Calculated properties

A free-standing 0.52 nm thick (0001) film of trigonal Pd2Al3 (P-3m1) (5 atomic layers, both faces Al-terminated and cut 1.02 Å above the next Pd layer, 300 K, current along [11-20]) was studied in r2SCAN (remark: not checked against measurements), where its width-normalised Sharvin conductance GSh/W equals 4.65 G₀/nm, its G_ballistic/A equals 0.699 ×10¹⁵ S/m², its bulk-normalized ballistic conductance per area equals 1.30 and its CRTA conductivity divided by the bulk value at identical τ equals 1.27.

Within PBEsol, the band of the O-H stretch of hydrogen-bonded OH bonded to Ga and In (one mode per cell) at the reacting site before the step O-H* + O-AlMe2* → (O)2AlMe* + CH4 (earlier: AlMe3 monomer binds at O-H and loses Me as CH4) on amorphous InGaZnO4 with 6.9 OH/nm² (1.2 nm² cell) (remark: one small patch, and a learned potential made the glass) is found to have an average bond length for the stretching mode of 0.996 Å.

Within r2SCAN, (Ca, Ti)-codoped w-Al0.67Sc0.33N with Ca on 4.17% and Ti on 4.17% of cation sites (stress-free, one quasi-random Al28Sc16Ti2Ca2N48 cell, uniform polarization reversal through the layered hexagonal structure) (remark: not checked against measurements) is found to have an end-point energy difference of the switching path (final minus initial) at fixed dopant arrangement of 13.1 meV per formula unit and a ferroelectric polarization Ps along c, half of the total reversal 2P_s of 107.3 μC/cm2.

Within HSE06, N on O's site near the interface of amorphous SiO2 on amorphous InGaZnO4 (2.5 Å into the amorphous InGaZnO4 from interface 1, at a site bonded to 1 Ga + 1 In + 1 Zn) (remark: one site in one model; this method missed its lab check) is found to have a Fermi-contact term A_iso for N-14, atom of highest spin density, q = 0 of 29.5 MHz.

Within r2SCAN, a Ga atom (bonded to 4 O; 3.17 Å from the defect) at an O vacancy (charge +2; the missing O was bonded to 1 In and 2 Ga; nearest metals Ga at 2.3 Å, Ga at 2.4 Å, In at 2.6 Å, Zn at 2.8 Å and Ga at 3.1 Å) in amorphous InGaZnO_x (In/Ga/Zn molar ratio 2/3/1) (remark: such values missed their lab check; a learned potential made the glass; includes a lasting rearrangement of the glass) is found to have a NQCC C_Q for Ga-71 of 19.2 MHz and a η (EFG) of 0.26.

dicobalt hexacarbonyl tert-butylacetylene adsorbed on bare β-Si3N4(0001) (coverage 0.67 per nm², intact) was studied in r2SCAN+rVV10 (remark: not checked against measurements; partly dissociated, with a bond stretched by over 18%; the surface is metastable, as it has a lower form; at best metastable, as a reacted form is lower in r2SCAN+rVV10; a bond of the surface opens), where its electronic adsorption energy ΔE_ads, exothermic negative equals -7.49 eV.

V migration by the interstitial mechanism in BN (F-43m) (path: the lowest for long-range travel, charge +2) was studied in r2SCAN (remark: a change of spin could lower the barrier; a rival form or path lies close; not checked against measurements), where its lowest principal value of the elastic dipole difference, saddle point minus orientation-averaged ground state (positive = expansive) equals -12.1 eV, its intermediate principal component of the activation elastic dipole, saddle point minus orientation-averaged ground state (positive if it expands the crystal) equals -2.4 eV and its highest principal value of the activation elastic dipole tensor (saddle point minus orientation-averaged ground state, positive for expansion) equals 3.0 eV.

Within DLPNO-CCSD(T)/CBS//B3LYP-D4 plus ωB97M-V/SMD solvation, F⁻-mediated splitting of SiF3-OSi(OH)3 (SiO2 model cluster) at its Si–O bond under aqueous conditions (1 further explicit water, etchant at 1 mol/L, associative path) (remark: this method missed its lab check; with so few waters the separated reactants lie too high, so the etchant seems too reactive) is found to have a Gibbs energy change ΔG for forming the prereaction complex from the separated reactants at 25 °C of -17.5 kJ/mol, a relative Gibbs energy of TS1 (Si-F formation, 25 °C, separated reactants taken as zero) of -15.1 kJ/mol, a Gibbs energy change from the separated reactants to the first intermediate (adduct) at 25 °C of -75.6 kJ/mol, a ΔG‡(TS2) with respect to the separated reactants for Si–O bond formation at 25 °C of -51.4 kJ/mol, a ΔG(separated reactants → adduct Int2) at 25 °C of -58.7 kJ/mol and a G_rel of the 3rd TS (Si–O bond scission with H transfer, T = 25 °C, zero at isolated reactants) of 5.4 kJ/mol.

Within HSE06 on r2SCAN geometries, InGaZnO4 (R3m) with Y on 11.1% of the Zn sites (1.4×10²¹ cm⁻³) (crystal with Ga and Zn in separate layers, periodic array of neutral dopants, at the undoped r2SCAN lattice, no spin-orbit coupling) (remark: not checked against measurements) is found to have a doping-induced valence band edge shift (aligned at the host cores) of -0.167 eV, an unfolded spectral weight of the valence band maximum of 74 %, a percentage contribution of yttrium to the valence band maximum (VBM) of 0.5 %, a conduction-band shift ΔEc relative to the undoped crystal, aligned at the host cores of -0.133 eV, a Bloch spectral weight of the CB edge of 97 % and an Y-projected weight of the conduction-band edge of 1.2 %.

Within r2SCAN+rVV10 on r2SCAN geometries, an extra Sr atom in porous organosilicate glass (SiCOH) with two methyl groups to three Si (charge +2, Fermi level at mid-gap, mean over cells' lowest sites) (remark: not checked against measurements; the glass is a bond-switching model) is found to have a solution energy relative to bulk Sr of -1.23 eV and an incorporation energy relative to an isolated Sr atom of -3.21 eV.

An O atom (bonded to 3 In and 1 Zn; 3.10 Å from the defect) at an O vacancy holding one H (charge -1; as H on metal; the missing O was bonded to 4 Zn; nearest metals Zn at 1.8 Å, Zn at 1.8 Å, Zn at 2.0 Å, Zn at 2.1 Å and Zn at 2.9 Å) in amorphous In-Zn oxide (In:Zn = 1:2) was studied in LAK on r2SCAN geometries (remark: such values missed their lab check; a learned potential made the glass; it may ionize in a larger cell; metals trap two of the electrons, and in HSE06 such forms are almost never as stable as charge +1), where its ¹⁷O quadrupole coupling constant (C_Q) equals 1.56 MHz.

Within optB86b-vdW on r2SCAN geometries, magnesium diffusion via vacancies in hexagonal Pd2Si (P-62m) (on Pd's site, paired with a vacancy of Pd, rich limits set by the pure elements or spontaneous vacancies, ignoring other compounds) (remark: the same calculation in r2SCAN missed its lab check; the whole cell distorts, so it may depend on the cell's size; diffusion in real samples may be far faster) is found to have an Ea for diffusion, equilibrium cv, Pd-rich of 2.87 eV and an Ea for diffusion, equilibrium cv, Si-rich of 1.86 eV.

Within HSE06, a regular Si atom (as a self-trapping site) near the interface of amorphous HfO2 on amorphous SiO2 (2.2 Å into the amorphous SiO2 from interface 1, at a site bonded to 4 O) (remark: one site in one model) is found to have a net spin moment, q = -2 of 0.00 μB.

Within HSE06, interstitial O near the a-Al2O3/a-InGaZnO4 interface (0.9 Å into the amorphous Al2O3 from interface 2, bonded to 2 O at charge +2, bonded to 3 Al at charge -2) (remark: one site in one model; not converged with the cell's size; its depth differs with its charge; this method missed its lab check) is found to have an effective correlation energy U_eff at charge state +1 of 1.09 eV and an effective correlation energy U_eff at charge state 0 of 1.29 eV.

gaseous ScCl2(OiPr) (name: dichloro(isopropoxo)scandium) was studied in binary-encounter-Bethe (BEB) theory on G0W0 levels//ωB97X-D3(BJ) (remark: not checked against measurements), where its total electron-impact ionization cross section at 12 eV equals 0.309 Å², its total electron-impact ionization cross section at 15 eV equals 2.81 Å², its total electron-impact ionization cross section at 20 eV equals 7.60 Å², its total electron-impact ionization cross section at 30 eV equals 14.2 Å², its total electron-impact ionization cross section at 50 eV equals 19.5 Å² and its total electron-impact ionization cross section at 70 eV equals 20.6 Å².

Within r2SCAN+rVV10, the etch step (*Ge)GeCl3 + H2O(g) → *GeH + GeCl3(OH)(g) (H2O breaking the last Ge-Ge back bond) on H/Ge(111) at a coverage of one H on every top-layer Ge atom (1.25 nm² cell) (remark: not checked against measurements) is found to have an E_ads of the reactant (negative if bound) of -0.28 eV, a reaction energy ΔEr (free reactants → free products) of 0.71 eV, a reaction energy before product desorption (relative to isolated reactants) of 0.39 eV and an energy required to desorb the volatile reaction product of 0.33 eV.

Within optB88-vdW//rev-vdW-DF2, Al(iPr-amd)(C2H5)2 adsorbed at the Al-terminated NiAl(100) surface (iPr-amd: N,N'-diisopropylacetamidinate) (remark: the same calculation in rev-vdW-DF2 missed its lab check; a bond is so stretched that an adsorbate may be little more than its pieces) is found to have an adsorbate binding energy (negative = attractive) of -2.31 eV and an energy of formation from Al(s), CH4(g), NH3(g) and H2(g) of 5.55 eV.

The band of the O-H stretch of hydrogen-bonded OH bonded to Si and Zr (one mode per cell) at the reacting site after the step O-SiMe3* + ZrCl4 → O-ZrCl3* + SiMe3Cl (earlier: SiMe3(NMe2) binds at O-H and loses NMe2 as HNMe2) on α-cristobalite SiO2(101) with a single-silanol density of 4.9 nm⁻² (1.6 nm² cell) was studied in rev-vdW-DF2 (remark: the product may have lower forms), where its average bond length for the stretching mode equals 0.988 Å.

Sc on La's site in hexagonal La2O3 (P-3m1) (charge -1, spin 1/2, about Cs symmetry, nucleus: La with 7 O at 2.33 to 2.77 Å, 6.73 Å from the atom with the most spin, mean of 2 alike) was studied in HSE06 (remark: hardly checked against measurements for such a metal; the cell is far too small for this state; the orbital term is left out, and may be large; the isotropic part lacks core polarization), where its ¹³⁹La Fermi contact hyperfine coupling equals 13.8 MHz and its ¹³⁹La dipolar hyperfine term A_dip (A∥ = A_iso + 2A_dip) equals -0.25 MHz.

An O atom (bonded to 2 In and 1 Ga; 2.91 Å from the defect) at an O vacancy holding one H (charge -1; as H on metal; the missing O was bonded to 3 In; nearest metals In at 1.8 Å, In at 2.2 Å, In at 2.2 Å, In at 2.9 Å and In at 3.6 Å) in amorphous InGaZnO_x (In/Ga/Zn molar ratio 10/1/1) was studied in HSE06 on r2SCAN geometries (remark: such values missed their lab check; a learned potential made the glass; it may ionize in a larger cell; metals trap two of the electrons, and in HSE06 such forms are almost never as stable as charge +1), where its ¹⁷O quadrupole coupling constant (C_Q) equals 4.37 MHz.

Within PBEsol, a (101)-oriented TiO2/SnO2 superlattice in the rutile structure (3 and 1 cation planes in turn, stress-free, space group Pc, the ideal rutile cell's axes) (remark: the same calculation in r2SCAN+rVV10 missed its lab check; the rutile cell can't hold a distortion that may lower it; functionals disagree on whether it's polar; the cell is polar, so this may be a frozen ferroelectric's response; undoped rutile TiO2 comes out much too soft) is found to have a polar soft-mode frequency ωSM along a of 78 cm^-1, a soft phonon frequency for polarization along b of 109 cm^-1, a wavenumber of the soft transverse optical phonon polarised along c of 78 cm^-1, a relative weight of the soft mode in the phonon part of the permittivity (E ∥ a) of 0.18, a b-axis soft-mode contribution normalized to the b-axis ionic dielectric constant of 0.32 and a proportion of the ionic dielectric response along c arising from the soft phonon of 0.25.

An O atom (bonded to 3 In and 1 Zn; 2.68 Å from the defect) at interstitial H (charge +1; as a hydroxyl; nearest metals In at 2.6 Å, In at 2.7 Å, In at 3.0 Å, In at 3.1 Å and In at 3.1 Å) in amorphous In-Zn oxide (In:Zn = 2:1) was studied in HSE06 on r2SCAN geometries (remark: such values missed their lab check; a learned potential made the glass; includes a lasting rearrangement of the glass), where its ¹⁷O quadrupole coupling constant (C_Q) equals 2.15 MHz.

Within PBEsol, randomly placed Ag atoms on Al sites in cubic Al3Sc (Pm-3m) (12.0 per 100 lattice sites, or 16% of the Al sites) is found to have a d_min(Ag–Ag) of 2.89 Å, a shortest Ag–Sc distance of 2.87 Å, a shortest Ag–Al distance of 2.79 Å, a d_min(Sc–Sc) of 3.92 Å, a shortest Sc–Al distance of 2.80 Å and a d_min(Al–Al) of 2.82 Å.

Within r2SCAN, an O atom (bonded to 1 Ga and 2 Zn; 2.66 Å from the defect) at interstitial H (charge +1; as a hydroxyl; nearest metals Zn at 2.5 Å, Ga at 2.5 Å, Zn at 2.6 Å, Zn at 2.9 Å and Zn at 3.1 Å) in amorphous Ga-Zn mixed oxide with a molar Ga-to-Zn ratio of 1:2 (remark: not checked against measurements; a learned potential made the glass; without the cell's charged background, about 0.2 eV higher per unit of positive charge; with the core hole its sign may differ) is found to have an initial-state O 1s core-level binding energy shift relative to the O average in the defect-free film of -0.54 eV and an initial-state O 1s core-level shift (CLS) from the same atom's binding energy in the pristine structure of 0.23 eV.